Within r²SCAN, Mg₃OsH₆ (space group Cmc2₁, orthorhombic) is found to have a theoretical E_gap of 1.59 eV.